{"formula": "Sc4BBr3Cl2", "sg": "C2/m", "case": "(010) surface, 5.4 Å film", "xc": "DFT-HSE06", "D(E) averaged from about 0.2 eV below to about 0.2 eV above E_F [states/eV per atom]": 0.350}
{"formula": "LaYS2", "sg": "R-3m", "case": "(11-20) surface, 5.9 Å film", "xc": "BLYP", "computed band gap E_g [eV]": 0.00}
{"formula": "Pd6NiIn5", "sg": "Immm", "case": "(001) surface, 6.5 Å film", "xc": "r²SCAN+rVV10", "E_surf [J m⁻²]": 1.10}
{"formula": "ScHf3Al8", "sg": "P3m1", "case": "V_{Hf}^{×} center (next to 12 Al, 1 Hf and 3 Sc), 36-atom cell", "xc": "DFT-r2SCAN", "D(E) averaged from about 0.4 eV below to about 0.4 eV above E_F [states/eV per atom]": 0.365}
{"formula": "Ba2CuO4", "sg": "I4/mmm", "case": "(001) surface, 19.1 Å film", "xc": "DFT-r2SCAN", "work function φ [eV]": 3.24}
{"formula": "Ga3AlPN2As", "sg": "Pm", "xc": "r²SCAN0", "computed band gap E_g [eV]": 1.51}
{"formula": "Ba4CaTe5", "sg": "R-3m", "xc": "PET-OMat-S (machine-learned potential)", "incompressibility [GPa]": 29}
{"formula": "Ni3CuO", "sg": "Pm-3m", "case": "Ag_{Cu} center, 1 in 8", "xc": "DFT-PBEsol", "D(E) averaged from about 0.4 eV below to about 0.4 eV above E_F [states/eV per atom]": 1.092}
{"formula": "AgAuSn8", "sg": "P2/c", "xc": "DFT-PBEsol", "average volume per atom [Å3/atom]": 24.9}
{"formula": "Hf2NiSi2", "sg": "P4/mbm", "xc": "DFT-PBEsol", "average volume per atom [Å3/atom]": 15.3}
{"formula": "Na2LiTlCl6", "sg": "R3", "case": "V_{Cl}^{×} center (site 1 of 2), 40-atom cell", "xc": "DD-r²SCANH", "remark": "doubtful", "computed width of the largest electronic gap close to E_F [eV]": 2.744}
{"formula": "LuCuIn", "sg": "P-62m", "xc": "DFT-PBEsol", "computed band gap E_g [eV]": 0.00}